| crystal | space group | theory | result |
|---|---|---|---|
| low-temperature tetragonal La2NiO4 | - | Boltzmann equation in r²SCAN+U | share of the lattice thermal conductivity that is tunnelling between modes at 300 K by the Boltzmann equation in r2SCAN+U 25.00 %; mean width of the phonons, as a share of their frequency, in r2SCAN+U at 300 K 5.0 % |
| GaMoO4 | I41md | Boltzmann equation in r²SCAN+U | share of the lattice thermal conductivity that is tunnelling between modes at 300 K by the Boltzmann equation in r2SCAN+U 4.19 %; mean width of the phonons, as a share of their frequency, at 300 K by the Boltzmann equation in r2SCAN+U 1.70 % |
| orthorhombic Ba4Cu2Sc2O9 | Fmmm, No. 69 | Boltzmann equation in r²SCAN+U | share of the lattice thermal conductivity that is tunnelling between modes at 300 K by the Boltzmann equation in r2SCAN+U 14.27 %; mean width of the phonons, as a share of their frequency, in r2SCAN+U at 300 K 3.8 % |
| tetragonal Sr7Mn4O15 | I4/mmm, No. 139 | Boltzmann equation in r²SCAN+U | share of the lattice thermal conductivity that is tunnelling between modes at 300 K by the Boltzmann equation in r2SCAN+U 8.69 %; mean width of the phonons, as a share of their frequency, in r2SCAN+U at 300 K 2.4 % |
| tetragonal CuBe2CoO4 | I-4, No. 82 | Boltzmann equation in r²SCAN+U | share of the lattice thermal conductivity that is tunnelling between modes at 300 K by the Boltzmann equation in r2SCAN+U 2.61 %; mean width of the phonons, as a share of their frequency, at 300 K by the Boltzmann equation in r2SCAN+U 1.74 % |
| Cu2O3 | R-3c | Boltzmann equation in r²SCAN+U | share of the lattice thermal conductivity that is tunnelling between modes at 300 K by the Boltzmann equation in r2SCAN+U 0.78 %; mean width of the phonons, as a share of their frequency, in r2SCAN+U at 300 K 0.8 % |